Computed values

When a free-standing 2D crystal of TeSe₂ (C2) (N = 3 layers) is calculated with HSE06+D3, the cleavage energy is 0.2 J/m².

We ran r2SCAN+D3(BJ) on a sheet of In2SeS (Pmn21) (2 layers) and found that its cleavage energy is 0.3 J/m².

When a free-standing 2D crystal of Nb₂W₂O₁₁ (R-3m) (1-layer slab) is calculated with r2SCAN+D3(BJ), the cleavage energy is 0.6 J/m².

We ran r2SCAN+D4 on a free-standing 2D crystal of Bi₂Te₃ (R3m) (N = 2 layers) and found that its cleavage energy is 0.2 J/m².

We ran r2SCAN+D3(BJ) on a free-standing 2D crystal of NbMo₃S₈ (Cm) (1-layer slab) and found that its cleavage energy is 0.5 J/m².

When a sheet of V2O5 (C2/m) (2 layers) is calculated with rVV10, the cleavage energy is 0.5 J/m².

When a free-standing 2D crystal of Hf₄ZrS₄Se₆ (Cm) (N = 2 layers) is calculated with PET-OMat-S+D3(BJ) (machine-learned potential), the cleavage energy is 0.4 J/m².

When a free-standing 2D crystal of GeSe (R-3m) (N = 3 layers) is calculated with r2SCAN+rVV10, the cleavage energy is 0.6 J/m².